Simulation summary

According to r2SCAN, the asymmetric 24.2° tilt grain boundary about [0001], (8 -9 1 0)/(2 -1 -1 0) in hcp Ru (remark: not checked against measurements) has a grain boundary energy per unit area of 2.04 J m-2.

According to r2SCAN, the Σ59 (7-13)[11-2] symmetric tilt grain boundary in bcc W (remark: this method missed its lab check) has a grain boundary energy per unit area of 3.042 J m-2 and an excess volume normalized by grain boundary area of 0.36 Å.

At the HSE06 level, the Σ53 (720)[001] symmetric tilt grain boundary in diamond-cubic Si (remark: not checked against measurements) shows a grain boundary energy per unit area of 0.613 J m-2.

According to r2SCAN, the asymmetric 33.3° tilt grain boundary about [111], (-1 7 -6)/(-2 3 -1) in fcc Ir (remark: not checked against measurements) has a grain boundary energy per unit area of 1.92 J m-2.

At the RPBE level, a symmetrical [1$\bar{1}$0] tilt boundary on the (337) plane (Σ = 67) in f.c.c. rhodium (remark: the same calculation in r2SCAN missed its lab check; a lower structure may exist) shows a grain boundary energy per unit area of 1.051 J m-2.

At the RPBE level, the asymmetric 27.8° grain boundary (2 -8 7)/(-10 4 1) (Σ13) in fcc Al (remark: not checked against measurements; sensitive to the k-points) shows a grain boundary energy per unit area of 0.46 J m-2.

According to PBEsol, a symmetric Σ29 (520) [001] tilt boundary in fcc gold (remark: the same calculation in r2SCAN missed its lab check; may depend on the cell's size) has a grain boundary energy per unit area of 0.571 J m-2.

At the r2SCAN level, the asymmetric 35.4° grain boundary (1 -4 1)/(-11 -4 5) (Σ27) in bcc Mo (remark: not checked against measurements) shows a grain boundary energy per unit area of 2.17 J m-2.